Calculated properties

When a C atom (in C2H5Zn; bonded to 3 H and C) of the adsorbed product of the step Ge-H* + ZnEt2 → Ge-ZnEt* + C2H6 on hydrogen-passivated Ge(100)-2×1 surface with a single H on every dimer atom (adsorption density 0.78 nm⁻²) is calculated with PBEsol ΔSCF on r²SCAN+rVV10 geometries (remark: not checked against measurements; the product may have lower forms), the C 1s XPS binding-energy shift relative to C bonded to 3 H and C in gaseous diethylzinc (DEZ) is -1.16 eV.
When the ligand transfer F* + Hhfac → hfac* + HF, which hands hfac to a top Si atom (originally bonded to 3 N and 1 F) on F/NH-terminated β-Si3N4(0001) (6.0 F/nm², 6.0 NH/nm²) (cell area 1.50 nm²) is calculated with RPBE//r²SCAN+rVV10 (remark: not checked against measurements), the E_ads before reaction (negative = bound) is 0.32 eV, the reaction energy with products still adsorbed, relative to the separated reactants is 1.66 eV and the overall reaction energy for the lowest-energy surface structure found, separated reactants to separated products is 1.64 eV.
When Si–Si bond rupture in aqueous medium with HF as the etching species (silicon represented by the cluster SiH2(SiH3)–SiH3) (1 further explicit water, etchant at 1 mol/L, associative path) is calculated with LC-ωPBE-D3(BJ)/SMD//B3LYP-D4 (remark: this method missed its lab check; the change with temperature is unreliable), the log10 of the Eyring rate constant per bond (s⁻¹) at 80 °C and 1 M etchant is -12.2.
When an O atom (in a molecule with no bond to the surface; bonded to C; accepting 2 H bonds from O) of intact adsorbed EtCOOH on hydroxylated α-Al2O3(0001) termination with 15.3 μ-OH/nm² (adsorption density 0.73 nm⁻²) is calculated with r²SCAN+rVV10, the bond length d(O-C) is 1.23 Å, the closest H···acceptor contact distance in hydrogen bonds received from O–H groups is 1.97 Å and the height along the surface normal, measured from the adsorbate-free slab's topmost heavy atom is 2.5 Å.
When interstitial N2 in amorphous Ga-Zn-O (Ga:Zn = 1:2) (Fermi energy at the conduction band edge, relative to gaseous N2) is calculated with DD-PBE0 (remark: a learned potential made the glass; not checked against measurements; without dispersion), the σ(E_f) across void-adjacent sites for q = 0 is 0.28 eV.
We ran DD-r²SCAN on a S–F defect pair (S_{O}–F_{i}) in monoclinic HfO2 (P21/c, #14) (ground-state configuration in each charge state) (remark: not checked against measurements) and found that its lowest eigenvalue of the elastic dipole tensor in charge state -1, with the Fermi level at the VBM (positive for lattice expansion) is 5.7 eV, its intermediate principal value of the elastic dipole tensor (positive = expansive) for charge state -1, Fermi level at the VBM is 13.8 eV and its largest eigenvalue of the defect force-dipole tensor at charge -1, with the Fermi level at the valence band edge (positive when the defect expands the lattice) is 22.8 eV.
We ran LAK on r²SCAN geometries on an O atom (bonded to 2 In and 1 Ga; 3.79 Å from the defect) at an O vacancy (charge +2; the missing O was bonded to 3 Ga; nearest metals Ga at 1.8 Å, Ga at 2.1 Å, Ga at 2.8 Å, In at 3.1 Å and Ga at 3.5 Å) in amorphous In-Ga oxide (In:Ga = 1:2) (remark: such values missed their lab check; a learned potential made the glass) and found that its C_Q(¹⁷O) is 4.22 MHz.
When the reaction CH3Cl(g) → CH3* + Cl* (dissociative adsorption) at two neighbouring atoms of a step's edge (bare Si and bare Si) on otherwise H-covered 4H-SiC(000-1) with bilayer steps (2.62 nm² cell) is calculated with rev-vdW-DF2//r²SCAN+rVV10 (remark: not checked against measurements; a structure isn't fully relaxed; its electronic state is in doubt), the reaction energy from separated reactants to product is -4.50 eV.
We ran PW6B95-D3(BJ)//ωB97X-D3(BJ) on the gas-phase protolysis SiF4 + PH3 → PH2SiF3 + HF (remark: the same calculation in ωB97M-V missed its lab check on activation energies) and found that its enthalpy of activation at 298 K (singlet pathway, from separated reactants) is 228.6 kJ/mol.
When thermal atomic layer deposition of CoSi2 from Co(CO)3(NO) followed by SiH4 on the mixed Co/Si-terminated CoSi2(110) surface (doses: 10 Pa for 2 s then 100 Pa for 10 s, with 5 s purges) is calculated with a mean-field microkinetic model on RPBE//rev-vdW-DF2 (worse than guessing on published processes) (remark: this model missed its lab check; the model has no sink for the precursor's carbon, so any that stays limits growth; saturation is unsure, as dense layers rebuild the surface; no growth of CoSi2, with solid SiO2 favoured; that may be false, as this functional puts deposition too far uphill; not yet steady), the net Co gain per ALD cycle at a substrate temperature of 400 °C is 0.11 atoms/nm² and the net Si gain per ALD cycle at a substrate temperature of 400 °C is 0.22 atoms/nm².
When wurtzite AlN with Sr on 4.17% of the cation sites and Ge on 4.17% of the cation sites (stress-free, one quasi-random Al44Sr2Ge2N48 cell, uniform polarization reversal through the layered hexagonal structure) is calculated with r²SCAN+rVV10 (remark: this method missed its lab check; real films switch at far lower fields), the forward intrinsic coercive field (maximum-slope estimate from the switching path) is 34.8 MV/cm and the E_c,int from the path's maximum slope, backward direction is 35.6 MV/cm.
We ran ωB97M-V//r²SCAN+rVV10 on the ligand transfer F* + Ga(CH3)3 → CH3* + GaF(CH3)2, which hands CH3 to a top Si atom (originally bonded to 3 O and 1 F) on a-SiO2 with 4.1 F/nm² (cell area 1.45 nm²) (remark: not checked against measurements; one patch of a glass that a learned potential made; the surface is metastable, as it has a lower form) and found that its E_ads before reaction (negative = bound) is -0.63 eV, its net reaction energy including product desorption, relative to the separated reactants is 0.07 eV, its reaction energy with products still adsorbed, relative to the separated reactants is -0.53 eV and its energy of the desorbed gaseous product relative to its adsorbed state is 0.59 eV.
When the methanol/Ru(10-10) adsorption system with a clean substrate surface (intact molecule, surface coverage 1.09 nm^-2) is calculated with rev-vdW-DF2, the shortest O-Ru bond length between adsorbate and surface is 2.22 Å.
We ran RPBE on r²SCAN geometries on dissolved Co in Ni2Al3 (P-3m1) (rich limits set by the pure elements or spontaneous vacancies, ignoring other compounds) (remark: the same calculation in r2SCAN missed its lab check; this route is in doubt) and found that its equilibrium activation energy for diffusion by the Al vacancy mechanism, relative to its most stable site (Ni-rich limit) is 3.04 eV and its equilibrium activation energy for diffusion by the Al vacancy mechanism, relative to its most stable site (Al-rich limit) is 6.51 eV.
When Pb replacing In in InN is calculated with r2SCAN, the net atomic charge of Pb from Bader analysis, defect charge state +1 is 1.56 e.
When a primary knock-on tungsten atom in Se2W (2H form, one trajectory with 17.2 eV transferred to an atom bound to 6 selenium atoms, supercell of 150 atoms at 0 K on the r2SCAN+rVV10 lattice, initial momentum approx. 3° off [0001] and 48° off the direction toward a bonded neighbour, its line passing 0.2 Å from the Se site 4.9 Å further on) is calculated with r²SCAN molecular dynamics, the PKA displacement magnitude Δr(t = 10.65 fs) is 0.44 Å, the PKA displacement magnitude Δr(t = 13.51 fs) is 0.55 Å, the PKA displacement magnitude Δr(t = 19.72 fs) is 0.77 Å, the PKA displacement magnitude Δr(t = 31.16 fs) is 1.09 Å, the PKA displacement magnitude Δr(t = 45.78 fs) is 1.38 Å and the PKA displacement magnitude Δr(t = 67.23 fs) is 1.68 Å.
We ran r2SCAN on Cu-for-Co substitution at the B20 CoSi(001)//O-terminated α-quartz SiO2(0001) coincidence interface (lowest-energy site, one solute atom per 1.54 nm², 8:7 surface unit cell match, twist angle 0°, SiO2 strain 2.9% and 1.8%) (remark: an idealized interface, with no sites tried inside the SiO2; the partner has distorted; r2SCAN probably overstates its magnetism; the host has moments that may be an artifact; the interface was relaxed in a higher electronic state) and found that its minimum Cu-O distance from the solute is 2.30 Å, its minimum Cu-Si distance from the solute is 2.37 Å, its minimum Cu-Co distance from the solute is 2.57 Å, its Cu solute charge from Bader analysis is 0.13 e and its Voronoi volume of the Cu solute is 15.0 Å^3.
When an ordered monolayer of the phosphonic acid C12H27O3P (R-PO(OH)2 → RPO3* + H2, R = dodecyl) on bare Pt(111) (4.28 molecules per nm², 2 per cell) is calculated with rev-vdW-DF2, the number of gauche defects in the tails is 0 per cell, the average number of molecule–surface bonds is 3 per molecule and the bond length ⟨r(O_mol–Pt_surf)⟩ is 2.07 Å.
We ran r2SCAN on an O atom (bonded to 2 In and 1 Ga at 1.88 to 2.20 Å) in amorphous 2:1:2 indium-gallium-zinc oxide (pristine, quenched model 6) (remark: such values missed their lab check; a learned potential made the glass) and found that its C_Q(¹⁷O) is 4.10 MHz and its electric-field-gradient (EFG) asymmetry η is 0.59.
When Si–O bond scission in Si(OH)F2-OSiH3, a molecular model of SiO2, via acidic hydrolysis with H3O⁺ in water (1 M etchant, 6 more waters treated explicitly, associative channel) is calculated with r²SCAN-D4/SMD//B3LYP-D4 (remark: this method missed its lab check; the change with temperature is unreliable; probably too high, as the hydronium must stay beside the bond), the log10 of the Eyring rate constant per bond (s⁻¹) at 80 °C and 1 M etchant is 3.7 and the log10 of the Eyring rate constant per bond (s⁻¹) at 160 °C and 1 M etchant is 3.3.
When Si–Ge bond oxidation in Si(GeH3)(OH)2-GeH3 (SiGe model cluster) by aqueous HO2⁻ (with 4 extra water molecules treated explicitly, 1 mol L⁻¹ etchant, oxidation via a multistep mechanism) is calculated with ωB97M-V/C-PCM//B3LYP-D4 (remark: this method missed its lab check; ωB97M-V's barriers for Ge and SiGe are far above those from measured etch rates), the effective activation Gibbs energy at 25 °C (maximum rise above the lowest preceding minimum, reactants included) is 36.0 kJ/mol and the log10 of the Eyring rate constant per bond (s⁻¹) at 25 °C and 1 M etchant is 6.5.
We ran r2SCAN on C on As's site next to a vacancy of B in cubic BAs (F-43m) (charge 0, C3v symmetry, local vibrational mode: the 5th highest of 5, 2-fold degenerate, in a phonon gap) (remark: its lab check passed, but had no case like this; a nearby empty level may soften the modes too much; another spin is lower in r2SCAN) and found that its harmonic isotopic shift Δν relative to ¹²C on ¹³C labeling of the defect's C atom is -5.4 cm⁻¹.
When vacancy-assisted Cd migration in Si2W (I4/mmm, #139) (substitutional on the Si site, paired with V_Si) is calculated with optB86b-vdW on r²SCAN geometries (remark: not checked against measurements; activation energies built on it missed their lab check), the barrier to migration parallel to the (001) plane is 0.75 eV, the E_m (3D), upper bound is 1.41 eV and the peak energy of the highest impurity–vacancy exchange step, measured from the most strongly bound impurity–vacancy pair is 0.47 eV.
We ran HSE06 on a germanium vacancy close to the interface between SiO2 and Si0.75Ge0.25(110) strained to the Si lattice constant (8.7 Å deep in Si0.75Ge0.25 from interface 1, site coordinated by 2 Ge and 2 Si) (remark: one site in one model; this method missed its lab check) and found that its A_iso(29Si) of the atom with the highest spin population, q = -3 is -533.7 MHz.
We ran r²SCAN+rVV10 on tetragonal P42/nmc HfO2 with K substituting 6.25% of the cation sites and charge-compensating vacancies on 4.69% of the O sites (zero external stress, random alloy modelled by one Hf30K2O61 SQS) (remark: the tetragonal cell is distorted, and is tetragonal only on average) and found that its K effective coordination number is 7.0, its mean bond length at K sites is 2.570 Å, its Hf effective coordination number is 6.5, its mean bond length at Hf sites is 2.127 Å, its O effective coordination number is 3.4 and its mean bond length at O sites is 2.134 Å.
When diffusion of interstitial Rh in B2Hf (P6/mmm, #191) is calculated with r2SCAN, the QTAIM (Bader) net atomic charge of Rh at the saddle point is -0.77 e, the Rh magnetic moment at the saddle point is 0 μ_B, the relaxation volume at the saddle point is 25.9 Å^3, the minimum Rh-B distance at the transition state is 2.05 Å and the minimum Rh-Hf distance at the transition state is 2.12 Å.
When Ga replacing Hf near the interface of an amorphous HfO2 layer on amorphous In3GaZn2O8 (d = 5.8 Å from interface 1 into a-HfO2, local coordination 6 × O) is calculated with HSE06 (remark: one site in one model; a metastable level; this method missed its lab check; includes rebonding), the vertical trap level E_T − E_V(a-In3GaZn2O8) for charge 0 → -1 is 2.54 eV, the Franck-Condon shift in the final state of the 0 → -1 charge transition is 2.18 eV and the mass-weighted atomic displacement on charge capture or emission, ΔQ (0/-1) is 9.5 amu^½ Å.
When CdSe:Br (wurtzite, P6₃mc) with Br replacing 1.39% of the Se atoms (2.4×10²⁰ cm⁻³) (regular array of uncharged dopant atoms, r2SCAN+rVV10-optimized cell of the undoped host, spin-orbit effects omitted) is calculated with LAK on r²SCAN geometries (remark: the same calculation in HSE06 missed its lab check), the Moss–Burstein shift from rigid-band filling of the pure host to the same electron concentration is 0.829 eV, the rigid-band conductivity effective mass of the pure host at the same free-electron density is 0.269 m_e and the unscreened plasma energy of the undoped host in the rigid-band approximation at the same electron concentration is 1.12 eV.
We ran r²SCAN ΔSCF on HSE06 geometries on an O atom (bonded to 4 Hf at 2.12 to 2.31 Å; 2.5 Å from the defect's centre; 5.2 Å into the monoclinic HfO2 from the interface) at an O vacancy (charge 0; 5.9 Å into the monoclinic HfO2 from the interface) in a stack of m-phase HfO2(001) on an amorphous SiO2 layer (remark: atoms' shifts narrowly missed their lab check; one small model of the interface) and found that its ΔBE of O 1s (reference: mean line inside monoclinic HfO2, defect absent) is 0.40 eV.
When the reaction W((CH3)3CN)2(N(CH3)2)2(g) + 6 H2O2(g) → W(s) + 12 CO(g) + 21 H2(g) + 2 N2(g) is calculated with ωB97M(2) with measured sublimation enthalpies (remark: the same calculation in ωB97M-V missed its lab check), the ΔH_r at 298 K is -2.63 eV.
We ran PBEsol ΔSCF on HSE06 geometries on a Si atom (bonded to 4 N at 1.69 to 1.94 Å; 2.7 Å from the defect's centre; 6.4 Å into the amorphous Si3N4 from the other interface) at an N vacancy (charge +1; 6.2 Å into the amorphous Si3N4 from the interface) in a stack of SiO2/Si3N4 stack (remark: atoms' shifts narrowly missed their lab check; one small model of the interface; the frozen core made Si's shifts 12% too large in test molecules) and found that its change in the same atom's Si 2p binding energy on introducing the defect is 0.77 eV, its contribution of initial-state effects to the silicon 2p XPS shift compared with the same atom without the defect is 0.80 eV and its Si 2p chemical shift due to final-state effects, relative to the same atom in the defect-free system is -0.03 eV.
When the substitutional-interstitial Ta-N pair (Ta on the Mo site) in Mo (Im-3m, #229) (separated by 3.55 Å, 2 host atoms adjacent to both, 6 Mo around N, 108-site supercell) is calculated with RPBE on rescaled r²SCAN geometries (remark: not checked against measurements), the pair binding energy (positive when binding is favorable) is 0.036 eV.